HSE06 on r2SCAN geometries run on GaSb (space group F-43m), in shear on (110) along [1-10], other stresses relaxed (remark: on a coarse k-mesh that may miss the band edges) finished: band gap (at r2SCAN's highest stress) = 0.00 eV
DFT (r2SCAN) run on silicon nitride (space group P6_3/m), cleavage through a sheet of interstitial H in the (10-10) plane, β-Si3N4 structure, H areal density 9.06 nm⁻² (2 per primitive 2D cell), charge-neutral cell, cleaved at an interlayer spacing of 1.24 Å, both surfaces Si-terminated (remark: the guest affects this cut only indirectly; on a k-mesh that may miss the band edges) finished: calculated band gap (at a rigid opening of 0.25 Å) = 4.34 eV, calculated band gap (at a rigid opening of 0.45 Å) = 3.72 eV, calculated band gap (at a rigid opening of 0.65 Å) = 2.55 eV, calculated band gap (at a rigid opening of 0.9 Å) = 1.30 eV, calculated band gap (at a rigid opening of 1.4 Å) = 0.00 eV, calculated band gap (at a rigid opening of 2.2 Å) = 0.00 eV